DFT results

1. amorphous ternary oxide containing indium and gallium in a mole ratio of 1 to 2, O atom (bonded to 1 In and 3 Ga; 3.86 Å from the defect) at an O vacancy holding two H (charge 0; as two H on metals; the missing O was bonded to 2 In and 1 Ga; nearest metals Ga at 1.9 Å, Ga at 2.7 Å, In at 2.9 Å, Ga at 3.2 Å and In at 3.3 Å): HSE06 on r²SCAN geometries (remark: such values missed their lab check; a learned potential made the glass) ¹⁷O quadrupolar coupling constant C_Q -2.83 MHz
2. γ-InSe (R3m) with 3.12 at.% of the Se sublattice occupied by P (5.3×10^20 cm^-3), 3D bulk layered phase, charge-neutral ordered dopants, site bonded to 3 In, lower half of its layer along z, undoped r2SCAN+rVV10 cell, 3m dopant site, no spin-orbit: HSE06 on r²SCAN+rVV10 geometries (remark: this method missed its lab check; another form is close in energy, and other methods may prefer it) increase in the optical gap ΔEg,opt 0.459 eV
3. cubic diamond (carbon), substitutional S dopant neighboring a substitutional Al dopant (SC–AlC), charge -1, atom: Al with 3 C at 1.74 to 1.75 Å and 1 S at 1.99 Å, part of the defect: PBEsol ΔSCF on r²SCAN geometries (remark: such values missed their lab check, which had only other elements; one k-point can split like atoms by about 0.3 eV) Al 2p XPS chemical shift vs. Al on the C site (q = -1) 0.61 eV
4. amorphous ternary oxide containing indium and gallium in a mole ratio of 1 to 1, Ga atom (neighbours O at 1.86, 1.88, 1.89, 1.97 and 1.98 Å; nearest metal Ga at 2.88 Å; 3.97 Å from the defect) at an O vacancy (charge +2; the missing O was bonded to 2 In and 1 Ga; nearest metals In at 2.1 Å, In at 2.7 Å, Ga at 3.0 Å, Ga at 3.0 Å and Ga at 3.2 Å): LAK on r²SCAN geometries (remark: such values missed their lab check; a learned potential made the glass; includes a lasting rearrangement of the glass) ⁷¹Ga quadrupole coupling constant (C_Q) 11.1 MHz, asymmetry ηQ of the quadrupole coupling tensor 0.84
5. N-doped 2H-MoS2 (P63/mmc) with 1.56% of S sites substituted (5.8×10²⁰ cm⁻³), bulk layered material, ordered neutral dopants, lattice constants fixed at pristine r2SCAN+rVV10 values, SOC neglected: LAK on r²SCAN+rVV10 geometries (remark: not checked against measurements) EV − EF (undoped host with the same number of holes in jellium) 0.323 eV
6. amorphous multicomponent oxide with In, Ga and Zn cations in a mole ratio of 1:1:2, O atom (of a hydroxyl; neighbours Ga at 2.07 Å (which has 5 O), In at 2.12 Å (4 O); H at 0.979 Å; 0.98 Å from the defect) at interstitial H (charge +1; as a hydroxyl; nearest metals Ga at 2.5 Å, In at 2.6 Å, In at 2.7 Å, Ga at 2.9 Å and Zn at 3.0 Å): HSE06 on r²SCAN geometries (remark: such values missed their lab check; a learned potential made the glass; the sign means little, as η is near 1) ¹⁷O quadrupolar coupling constant C_Q -5.85 MHz, asymmetry ηQ of the quadrupole coupling tensor 0.95
7. B-doped InGaZnO4 (R3m, 11.1% of In sites substituted, 1.4×10²¹ cm⁻³), Ga and Zn on separate crystal planes, periodically arranged neutral dopants, cell fixed to the undoped r2SCAN one, site point group m, spin-orbit interaction omitted: TASK on r²SCAN geometries (remark: not checked against measurements; another form is close in energy, and other methods may prefer it) relative conduction band velocity at EF assuming one electron per dopant (doped over undoped, with the dopant-array band-folding correction) 0.95, conduction-band unfolding weight at the nominal Fermi energy for one electron per impurity 89 %, proportion of conduction-band wavefunction weight on B sites at EF assuming one electron per dopant 0.6 %, conduction-band character from the original atom on the dopant site before substitution, at the one-electron-per-dopant Fermi level 2.8 %
8. amorphous SiO2 with 4.1 OH per nm², band of the antisymmetric C-H stretch of CH3 bonded to O (6 modes per cell) at the reacting site after the step O-H* + Si(nPr)(OMe)3 → O-Si(OMe)3* + C3H8, 1.5 nm² cell: DFT-PBEsol (remark: one small patch, and a learned potential made the glass; the product may have lower forms) mean bond length ⟨r⟩ of the stretching bonds 1.103 Å
9. the gas-phase protolysis RhCl(CO)2 + CH3CH2OH → Rh(CH3CH2O)(CO)2 + HCl: ωB97M-V//ωB97X-D3(BJ) (remark: this method missed its lab check on activation energies; the saddle lies below the separated products) enthalpy of the singlet transition state relative to the separated reactants at 298 K 29.8 kJ/mol
10. amorphous-phase La2O3, reaction La-O + H2 → La-H + H-O of one molecule with one La-O bond, at one representative 2.86 Å La–O bond, attacked La coordinated by 8 O, leaving O by 4 La at 92°, 93° and 159° to that bond: r²SCAN+rVV10 (remark: this method missed its lab check on reaction energies; a learned potential made the glass; other bonds change too; the search is unsure in glasses with a metal; the molecule falls apart with no barrier) energy of reaction from the separated gas molecule and glass, negative when energetically favored 0.44 eV
11. monoclinic ZrO2 (space group P21/c), Cl on O's site next to Ga on Zr's site, in its lowest form at each charge: DFT-HSE06 (remark: not checked against measurements) Ω_rel at q = 0 6.6 Å³, strain derivative of the formation energy in charge state 0 under tensile biaxial strain in the (001) plane -33 meV/%, formation energy change per unit tensile strain under [100] uniaxial stress, defect charge 0 -27 meV/%
12. bare, distorted (100) surface of cubic TaN, C atom (bonded to 2 H, N and C; one of 4 alike) of intact adsorbed SiH2(NEt2)2, adsorbed at an areal density of 0.65/nm²: RPBE ΔSCF on r²SCAN+rVV10 geometries (remark: its lab check passed, but had no case like this; the thin slab distorts; the surface is metastable, as it has a lower form; the slab is probably too thin, so it may be 0.4 eV off; the hole is probably overscreened in this small cell) C 1s core-level binding energy (CLBE, Fermi-level reference, aligned to one measured peak) 286.75 eV
13. monoclinic HfO2 (space group P21/c), W on Hf's site next to Zr on Hf's site, charge +1, spin 1/2, about C1 symmetry, nucleus: Zr with 7 O at 2.04 to 2.29 Å, part of the defect, 3.45 Å from the atom with the most spin: r²SCAN on HSE06 geometries Voronoi atomic spin population ρ 0.002 electrons
14. gas-phase dissociative electron attachment e⁻ + Co(C2Me2)(CO)2(NO) → Co(C2Me2)(CO)(NO)⁻ + CO, C2Me2: 2-butyne: r²SCAN-D4//ωB97X-D3(BJ) (remark: not checked against measurements; the double hybrid and the other functionals disagree) thermochemical threshold Eth(0 K) 0.28 eV
15. Ti on Si sites at the (211) twin boundary in C11b MoSi2, 1 solute atom per 0.85 nm²: DFT-r2SCAN (remark: not checked against measurements) Rice-Wang ΔW_sep per solute, most favorable free-surface site on either side of the fracture (< 0 embrittling) 1.03 eV, ΔW_sep per unit area with the solute on its preferred fracture surface, at the most stable site 0.19 J/m2, surface segregation energy from a substitutional site in bulk MoSi2, solute at its most stable site on either fracture surface (negative if bound) -1.18 eV
16. interstitially incorporated O close to where the SiO2 film meets the Si(001) substrate in model 2, depth 5.7 Å in amorphous SiO2 measured from interface 2, bonds to 1 O and 1 Si in the 0 charge state and to 2 Si in the -2 state: TASK (remark: one site in one model; the same calculation in HSE06 missed its lab check) spacing of the (q/q−1) and (q+1/q) charge transition levels, U_eff = ε(q/q−1) − ε(q+1/q), at q = -1 -0.08 eV
17. Ge–N bond cleavage in GeF3-NHGe(OH)3 (a cluster model of an oxidized germanium nitride surface) by HF in aqueous solution, 1 M etchant, 3 more waters treated explicitly, associative channel, distinct from the lowest-lying path found: LC-ωPBE-D3(BJ)/SMD//B3LYP-D4 (remark: this method missed its lab check) Gibbs free energy of activation ΔG‡ at 25 °C for the greatest climb from the reactants or any previously reached minimum 56.5 kJ/mol
18. amorphous multicomponent oxide with In, Ga and Zn cations in a mole ratio of 1:3:2, O atom (bonded to 1 In and 2 Ga; 2.77 Å from the defect) at an O vacancy (charge +2; the missing O was bonded to 1 In and 2 Ga; nearest metals Ga at 2.4 Å, In at 2.5 Å, Ga at 2.5 Å, Zn at 2.9 Å and Zn at 3.3 Å): DFT-r2SCAN (remark: not checked against measurements; a learned potential made the glass; without the cell's charged background, about 0.2 eV higher per unit of positive charge; with the core hole its sign may differ) initial-state contribution to the O 1s binding energy shift from the average over O atoms in the defect-free film 0.05 eV, ΔEB(O 1s, initial state) with respect to the same site in the defect-free cell 0.23 eV
19. silicon carbodiimide nitride (Si2CN4) (space group Aea2), substitutional Fe on the C site (FeC), chemical potentials referenced to the elemental phases: DFT-HSE06 (remark: a hybrid suits this metal reservoir poorly; not checked against measurements) formation energy with the Fermi level at midgap 4.02 eV, q minimizing the formation energy E_f(q) at EF = Eg/2 above the VBM 0.00 e, E_f(q = +1, EF = E_VBM) 2.91 eV, E_f(q = 0, EF = E_VBM) 4.02 eV, E_f(q = -1, EF = E_VBM) 6.92 eV, E_f(q = -3, EF = E_VBM) 15.78 eV
20. diamond cubic silicon (space group Fd-3m), Ni at an interstitial site neighboring a substitutional Se dopant (Ni_{i}–Se_{Si}), charge +1, spin 1/2, about Cs symmetry, nucleus: Si with 4 Si at 2.35 to 2.36 Å, 5.8 Å from the atom with the most spin, mean of 2 alike: DD-PBE0 on HSE06 geometries (remark: probably depends on the cell's size) Voronoi atomic spin population ρ 0.007 electrons
21. Mn substituting for Si at the Σ3 (112)[1-10] symmetric tilt grain boundary in fluorite CoSi2, 2.89 solute atoms per nm²: r²SCAN + Landauer transport (remark: this method missed its lab check on pure metals' clean boundaries; what a magnetic solute adds depends strongly on the functional; may not be converged) specific resistance, ↑ spin channel only 4.16 fΩ m², spin-down resistance-area product 3.92 fΩ m²
22. reaction TiI4* → TiI3* + I* on Al-terminated γ-TiAl(110) precovered with 17.5 Al per nm², in-plane cell area 1.37 nm²: r²SCAN+rVV10//rev-vdW-DF2 (remark: the same calculation in rev-vdW-DF2 missed its lab check on clean surfaces' barriers; the energy of spin polarization is rev-vdW-DF2's; the slab's lower magnetic state isn't used; it binds differently on the clean surface; DFT didn't follow the whole path; the clean surface's value is doubtful) difference in gas-referenced transition-state energy between the covered and clean surfaces (covered − clean) -1.37 eV
23. interstitial N transport along the Σ3 (112)[1-10] symmetric tilt grain boundary of CsCl-prototype RhAl: DFT-PBEsol (remark: not checked against measurements) energy barrier to migration along [1-10] 1.40 eV, energy barrier to migration along [11-1] 1.77 eV, lowest-direction migration energy relative to bulk 1.28 eV, migration barrier in the easiest direction minus the bulk's, plus the segregation energy -0.72 eV
24. trinickel silicide (Ni3Si) (space group Pm-3m), vacancy-mediated migration of Cu, substitutional on the Ni site, paired with V_Ni: PBEsol on r²SCAN geometries (remark: not checked against measurements; an upper bound; activation energies built on it missed their lab check) barrier to long-range 3D migration 1.11 eV, peak energy of the highest impurity–vacancy exchange step, measured from the most strongly bound impurity–vacancy pair 0.82 eV
25. amorphous InGaZnO4 (cooled at 3 K/ps), O atom (of a hydroxyl; neighbours Zn at 2.01 Å (which has 4 O), In at 2.28 Å (6 O), In at 2.30 Å (5 O); H at 0.987 Å; 0.99 Å from the defect) at interstitial H (charge +1; as a hydroxyl; nearest metals Zn at 2.4 Å, In at 2.6 Å, In at 2.7 Å, Zn at 2.9 Å and Zn at 3.0 Å): r²SCAN with half a core hole (remark: such values missed their lab check; a learned potential made the glass) defect-induced shift of the same atom's O K-edge onset 2.07 eV, change in oxygen K-edge X-ray absorption centroid energy from that of the same atom without the defect 1.44 eV
26. second reaction intermediate in the oxidation of the Ge–Si bond of a GeH2(SiH3)-SiH3 cluster (model of SiGe) by H2O2 in water, 6 further explicit waters, etchant at 1 mol/L, multistep oxidation; at this point: with the bond broken and nothing in its place: ωB97M-V/SMD//B3LYP-D4 partial charge on the central Ge from IAO population analysis -0.44 e, partial charge on the leaving silicon from intrinsic atomic orbital analysis 1.00 e
27. zinc-blende GaP (space group F-43m), interstitial Al, charge +1, no free-carrier scattering, 1e20 defects/cm³: PBEsol (partly with r²SCAN force constants) + T-matrix and Boltzmann transport (remark: the same calculation in r2SCAN missed its lab check on dopants that give free carriers; the defect's scattering is probably a little low) average rate of phonon scattering by defects at 0.5 THz 0.024 ns⁻¹, average rate of phonon scattering by defects at 1 THz 0.54 ns⁻¹, average rate of phonon scattering by defects at 1.5 THz 7.3 ns⁻¹, average rate of phonon scattering by defects at 2 THz 130 ns⁻¹, average rate of phonon scattering by defects at 3 THz 83 ns⁻¹
28. pristine Cu(111), O atom (bonded to C and Si; one of 3 alike) of intact adsorbed (3-aminopropyl)triethoxysilane, adsorbed at an areal density of 0.67/nm²: PBEsol ΔSCF on r²SCAN+rVV10 geometries (remark: not checked against measurements; the hole is probably overscreened in this small cell) core-level O 1s binding-energy shift (relative to O bonded to C and Si in gaseous APTES, after adding the adsorbate-free surface's work function) -0.26 eV
29. Co (space group Fm-3m), A step (close-packed, with a square microfacet) on the (111) surface, unreconstructed, one layer high, from the vicinal (223) surface with terraces 9.9 Å wide: LDA on rescaled PBEsol geometries (remark: the same calculation in r2SCAN+rVV10 missed its lab check) E_step per period along the step 565 meV, step energy per unit length 233.3 meV/Å
30. pristine Ni(111), Cl atom (bonded to 3 Ni of the surface) of the adsorbed product of the step MoCl5 → MoCl4* + Cl*, adsorbed at an areal density of 1.20/nm²: r²SCAN+rVV10 (remark: the product may have lower forms) distance from Cl to the nearest surface Ni atom 2.29 Å, maximum Cl–Ni bond distance to the substrate 2.31 Å, height along the surface normal, measured from the adsorbate-free slab's topmost heavy atom 1.8 Å
31. reaction Cu(acac)2* → Cu(acac)* + acac* on Al-terminated θ-CuAl2(001), acac: acetylacetonate: rev-vdW-DF2 (remark: the saddle has no imaginary mode on a rigid slab; the surface itself rearranges; it probably has a faster way to split; an earlier saddle may be higher) change in forward activation energy on including zero-point energy -0.02 eV
32. initially bare VN(100) after substitution of 3.0 N per nm², each by 3 Cl, surface area of 0.67 nm² per cell: r²SCAN+rVV10 (remark: a rebuilt layer, which a real surface needn't reach; its electronic state is in doubt) mean q_Bader(V) before modification, lifted surface V bonded to 4 added Cl atoms 1.71 e, average Bader charge after modification on lifted surface V bonded to 4 added Cl 1.66 e